- Ir2Rh7 (P-31m): r²SCAN hyperbolic bandwidth 0.00 eV, CIELAB chroma 3, color coordinate L* 92, CIELAB a* -1, b* value 3, smallest principal plasma frequency ħω_p 8.11 eV
- Cr2LaSi2C (P4/mmm): r²SCAN hyperbolic bandwidth 0.00 eV, CIELAB chroma 2, color coordinate L* 75, CIELAB a* 0.00, b* value 1, smallest principal plasma frequency ħω_p 2.09 eV
- Ni5Mn2Ge (P4/mmm): r²SCAN hyperbolic bandwidth 0.00 eV, CIELAB chroma 7, color coordinate L* 80, CIELAB a* -2, b* value 6, smallest principal plasma frequency ħω_p 4.56 eV
- Sb4AsTe7 (P-3m1): r²SCAN hyperbolic bandwidth 0.00 eV, CIELAB chroma 2, color coordinate L* 92, CIELAB a* -1, b* value -2, smallest principal plasma frequency ħω_p 1.86 eV
- AlMoZr (Amm2): r²SCAN hyperbolic bandwidth 0.00 eV, CIELAB chroma 2, color coordinate L* 81, CIELAB a* 2, b* value 2, smallest principal plasma frequency ħω_p 2.18 eV
- ScAuAl2 (Cmcm): r²SCAN hyperbolic bandwidth 0.00 eV, CIELAB chroma 5, color coordinate L* 80, CIELAB a* -2, b* value 4, smallest principal plasma frequency ħω_p 3.39 eV
- In4NiMg (P4/mmm): r2SCAN+rVV10 hyperbolic bandwidth 0.00 eV, CIELAB chroma 1, color coordinate L* 87, CIELAB a* 0.00, b* value -1, smallest principal plasma frequency ħω_p 5.63 eV
- Al6Co (Cmcm): r2SCAN+rVV10 hyperbolic bandwidth 0.00 eV, CIELAB chroma 4, color coordinate L* 86, CIELAB a* 0.00, b* value 4, smallest principal plasma frequency ħω_p 4.56 eV
- Hf4CN (I4_1md): r2SCAN+rVV10 hyperbolic bandwidth 0.00 eV, CIELAB chroma 6, color coordinate L* 71, CIELAB a* 1, b* value 6, smallest principal plasma frequency ħω_p 3.54 eV
- Ta4Nb3 (R-3m): r2SCAN+D4 hyperbolic bandwidth 0.00 eV, CIELAB chroma 6, color coordinate L* 72, CIELAB a* 5, b* value -4, smallest principal plasma frequency ħω_p 8.02 eV
- SrLaCuSi3 (Cmmm): r²SCAN hyperbolic bandwidth 0.00 eV, CIELAB chroma 2, color coordinate L* 71, CIELAB a* -2, b* value -1, smallest principal plasma frequency ħω_p 2.29 eV
- Ni2HoGe2 (I4/mmm): r2SCAN+rVV10 hyperbolic bandwidth 0.00 eV, CIELAB chroma 3, color coordinate L* 68, CIELAB a* 3, b* value -2, smallest principal plasma frequency ħω_p 4.50 eV
- ZnSiBi2 (I-42d): r2SCAN+rVV10 hyperbolic bandwidth 0.00 eV, CIELAB chroma 3, color coordinate L* 72, CIELAB a* -3, b* value 0.0, planar-surface αs 53 %
- Mn2Pd6Cu (P42/mnm): r2SCAN+rVV10 hyperbolic bandwidth 0.00 eV, CIELAB chroma 1, color coordinate L* 81, CIELAB a* 1, b* value 0.0, smallest principal plasma frequency ħω_p 3.43 eV
- CoSc3Si3 (C2/m): r²SCAN hyperbolic bandwidth 0.00 eV, CIELAB chroma 1, color coordinate L* 72, CIELAB a* 0.00, b* value -1, smallest principal plasma frequency ħω_p 1.19 eV
- LaCoSiN (P4/nmm): r²SCAN hyperbolic bandwidth 0.41 eV, CIELAB chroma 4, color coordinate L* 63, CIELAB a* 4, b* value 2, smallest principal plasma frequency ħω_p 0.84 eV
- Zn2Ni5Si (I4/mmm): r²SCAN hyperbolic bandwidth 0.00 eV, CIELAB chroma 10, color coordinate L* 81, CIELAB a* 0.00, b* value 10, smallest principal plasma frequency ħω_p 4.23 eV
- InBi4Te7 (P-3m1): r2SCAN+rVV10 hyperbolic bandwidth 0.00 eV, CIELAB chroma 7, color coordinate L* 84, CIELAB a* -2, b* value -6, smallest principal plasma frequency ħω_p 0.77 eV
- monoclinic niobium(IV) telluride (C2/m): r²SCAN hyperbolic bandwidth 0.00 eV, CIELAB chroma 1, color coordinate L* 71, CIELAB a* 0.00, b* value -1, smallest principal plasma frequency ħω_p 1.22 eV
- Bi3Ba7O2 (I4/mmm): r²SCAN hyperbolic bandwidth 0.00 eV, CIELAB chroma 5, color coordinate L* 64, CIELAB a* -5, b* value 1, smallest principal plasma frequency ħω_p 1.19 eV
- TmTaB4 (P6/mmm): r²SCAN hyperbolic bandwidth 0.00 eV, CIELAB chroma 3, color coordinate L* 77, CIELAB a* 1, b* value 3, smallest principal plasma frequency ħω_p 3.75 eV
- L10 MnIr (P4/mmm): r²SCAN hyperbolic bandwidth 0.00 eV, CIELAB chroma 5, color coordinate L* 84, CIELAB a* -1, b* value -4, smallest principal plasma frequency ħω_p 4.20 eV
- CuNi4La2Sb3 (P-4m2): r²SCAN hyperbolic bandwidth 0.00 eV, CIELAB chroma 5, color coordinate L* 73, CIELAB a* -2, b* value 5, smallest principal plasma frequency ħω_p 1.88 eV
- Zr2Te3 (P-31c): r²SCAN hyperbolic bandwidth 0.09 eV, CIELAB chroma 4, color coordinate L* 65, CIELAB a* 4, b* value 1, smallest principal plasma frequency ħω_p 0.75 eV